Task: estimate the HSE06 on r2SCAN geometries result for an O atom (bonded to 2 Ga and 1 Zn; 2.74 Å from the defect) at interstitial H (charge -1; as H on metal; nearest metals Zn at 1.6 Å, In at 1.9 Å, In at 3.0 Å, Zn at 3.3 Å and Zn at 3.3 Å) in amorphous In-Ga-Zn oxide (In:Ga:Zn = 2:2:1) (remark: such values missed their lab check; a learned potential made the glass; usually not the lowest form at this charge; includes a lasting rearrangement of the glass).
Answer: quadrupole coupling C_Q of ¹⁷O 5.74 MHz

Task: estimate the binary-encounter-Bethe (BEB) theory on Hartree-Fock orbitals with an ωB97M-V threshold result for gaseous HfCl3 (name: hafnium trichloride) (remark: not checked against measurements; Hartree-Fock's electronic state may differ from DFT's).
Answer: electron-impact ionization rate coefficient (Maxwellian electrons, kT = 2 eV) 3.7e-16 m³/s, electron-impact ionization rate coefficient (Maxwellian electrons, kT = 3 eV) 2.8e-15 m³/s, electron-impact ionization rate coefficient (Maxwellian electrons, kT = 5 eV) 1.8e-14 m³/s and electron-impact ionization rate coefficient (Maxwellian electrons, kT = 10 eV) 9.3e-14 m³/s

Task: estimate the scalar-relativistic MP2 result for a neutral N atom interacting with a neutral Na atom in vacuum (lowest state found, head-on (180° c.m. scattering), c.m. energies) (remark: not checked against measurements).
Answer: distance of closest approach (at 1000 eV) 0.2772 Å and distance of closest approach (at 3000 eV) 0.1523 Å

Task: estimate the DFT (r2SCAN) result for CdTe (space group F-43m) (in shear on (111) along [1-10], other stresses relaxed).
Answer: volume change (at 1.4% shear strain) 0.0 %, volume change (at 3.5% shear strain) 0.0 %, volume change (at 7% shear strain) -0.2 %, volume change (at 10.5% shear strain) -0.4 %, volume change (at 14% shear strain) -0.7 % and volume change (at 17.5% shear strain) -1.2 %

Q: What does scalar-relativistic PBE0 give for an isolated pair of neutral Ne and Br atoms (lowest electronic state found, classical scattering by the repulsive part of the potential, by centre-of-mass energy) (remark: not checked against measurements)?
A: The momentum-transfer cross section (at 100 eV) is 2.85 Å², the momentum-transfer cross section (at 300 eV) is 1.70 Å², the momentum-transfer cross section (at 1000 eV) is 0.828 Å² and the momentum-transfer cross section (at 3000 eV) is 0.373 Å².

Task: estimate the ωB97M-V/C-PCM//B3LYP-D4 result for the aqueous cleavage of the Si-Si bond of SiH(OSiH3)2-SiH3 (a cluster model of silicon's native oxide) by water (associative route in pure H₂O, 3 explicit waters in addition to the reactants) (remark: this method missed its lab check; the change with temperature is unreliable).
Answer: log10 of the Eyring rate per bond in s⁻¹ (80 °C, in pure water) -5.1 and log10 of the Eyring rate per bond in s⁻¹ (160 °C, in pure water) -3.5

Task: estimate the hybrid DFT (HSE06) result for In_Sn point defect in unsupported puckered 2D SnSe (remark: such sites, shapes and spins missed their lab check).
Answer: net spin moment (charge -1) 0.0 μB, distance from the In atom to its nearest neighbour, Se (charge -1) 2.98 Å and Bader charge of the In atom (charge -1) 0.59 e

Task: estimate the r2SCAN+rVV10 on rescaled rev-vdW-DF2 geometries result for O substituting for one Si atom at a depth of 2.5 Å in Ni/Si-terminated NiSi(111) (unit cell with b < a < c, O leaves the site during geometry optimization) (remark: the same calculation in rev-vdW-DF2 missed its lab check on pure metals; a whole plane shifted sideways, so it may depend on the slab's size; metastable, as the impurity lies over 1 eV lower away from the site).
Answer: substitution energy (O taken from gaseous H2O minus H2, Si returned to solid Si) 2.98 eV

Task: estimate the transition-state theory on PBE0-D3(BJ) result for the gas-phase reaction W(O)HF3 → WOF2 + HF (remark: not checked against measurements).
Answer: log10 of the high-pressure rate constant in s⁻¹ (200 °C) -10.5, log10 of the high-pressure rate constant in s⁻¹ (300 °C) -6.2 and log10 of the high-pressure rate constant in s⁻¹ (400 °C) -3.2

Q: What does harmonic transition-state theory on optB88-vdW//rev-vdW-DF2 give for the reaction CH2CH* → CH2C* + H* on Al/Ir-terminated IrAl(110) (remark: the same calculation in rev-vdW-DF2 missed its lab check on barriers)?
A: The log10 of the forward rate constant in s⁻¹ (200 °C) is 8.6, the log10 of the forward rate constant in s⁻¹ (300 °C) is 9.4, the log10 of the forward rate constant in s⁻¹ (400 °C) is 10.0 and the log10 of the backward rate constant in s⁻¹ (300 °C, per site at unit coverages) is 7.4.

Q: What does DFT (r2SCAN) give for an O vacancy with added Cl near the interface of amorphous Al2O3 on bixbyite In2O3(001) (7.3 Å into the bixbyite In2O3 from interface 1) (remark: one site in one model; not checked against measurements)?
A: The passivation reaction energy (negative if exothermic) exchanging atoms with Cl2 molecules (Fermi level at mid-gap of bixbyite In2O3) is -0.66 eV and the passivation reaction energy (negative if exothermic) from HCl, releasing 1/2 H2 (Fermi level at mid-gap of bixbyite In2O3) is 0.31 eV.

Q: What does HSE06 on r2SCAN+rVV10 geometries give for Ga-doped polar orthorhombic Hf$_{0.5}$Zr$_{0.5}$O$_2$ (Pca2₁) with Ga on 6.25% of cation sites and charge-compensating vacancies on 1.56% of O sites (unstressed, a single quasi-random Hf$_{15}$Zr$_{15}$Ga$_2$O$_{63}$ supercell, uniform P reversal in which polar and spacer layers trade places)?
A: The calculated band gap (at the transition state) is 5.3 eV.

Q: What does DFT (LDA) give for layered hexagonal (held flat) Ga0.75Sc0.25N with O on 6.25% of the anion sites and compensating vacancies on 2.08% of the cation sites (stress-free, one quasi-random Ga35Sc12N45O3 cell) (remark: not checked against measurements)?
A: The lattice constant a is 3.390 Å and the lattice constant c is 4.507 Å.

Q: What does PBE0-D3(BJ)//ωB97X-D3(BJ) give for the electron-induced loss of a singly charged fluorine cation from gas-phase S$_2$F$_2$ leaving neutral SSF and 2 free electrons (parent molecule: disulfur difluoride) (remark: not checked against measurements)?
A: The thermochemical threshold energy at 0 K is 20.52 eV.

Task: estimate the HSE06 on r2SCAN geometries result for a Zn atom (bonded to 4 O; 3.37 Å from the defect) at interstitial H (charge +1; as a hydroxyl; nearest metals In at 2.5 Å, In at 2.6 Å, In at 2.7 Å, Zn at 2.9 Å and Ga at 3.2 Å) in a-InGaZnO$_4$ (low density, 4.75 g/cc) (remark: such values missed their lab check; a learned potential made the glass).
Answer: quadrupole coupling C_Q of ⁶⁷Zn 27.4 MHz

Q: What does r2SCAN+rVV10 give for one W atom on a substrate-free 1H-WSe$_2$ single layer with an isolated Se vacancy in the upper atomic plane of Se (adsorbed from above) (remark: this method missed its lab check)?
A: The height above the sheet's mid-plane is 1.83 Å.